Calculated properties

r2SCAN meta-GGA gives NbInGa in Cmcm a mean density of states in a window of roughly ±0.2 eV centred on EF of 0.327 states/eV per atom.
TPSS gives cubic Cu6SnSb in #225 a mean density of states in a window of roughly ±0.2 eV centred on EF of 0.264 states/eV per atom.
GGA-PBEsol predicts that Sc2Co2MnFeGe4 in C222 (remark: not the ground state) has a mean density of states in a window of roughly ±0.2 eV centred on EF of 0.680 states/eV per atom, a spin polarization P close to the Fermi level of -16.85 % and a maximum atom-resolved spin moment of 2.215 μB.
LDA+SOC predicts that monoclinic NbVB8 in #12 (pressure: 6 GPa) has a mean density of states in a window of roughly ±0.2 eV centred on EF of 0.313 states/eV per atom.
DFT-LDA gives orthorhombic HfNi5 in #65 a mean density of states in a window of roughly ±0.2 eV centred on EF of 0.996 states/eV per atom.
HSE12 predicts that ScZr2Al in P4/mmm has a mean density of states in a window of roughly ±0.2 eV centred on EF of 0.832 states/eV per atom, a Hill shear modulus of 40.67 GPa, a VRH-averaged elastic modulus E of 106.0 GPa, a second-order elastic constant C11 of 136.7 GPa, a second-order elastic constant C12 of 76.16 GPa and a second-order elastic constant C13 of 63.02 GPa.
mBEEF gives orthorhombic SnCGeSi5 in #25 a mean density of states in a window of roughly ±0.2 eV centred on EF of 0.056 states/eV per atom.
HSE03 predicts that TiPt2Ge3 in Pm has a mean density of states in a window of roughly ±0.2 eV centred on EF of 0.433 states/eV per atom.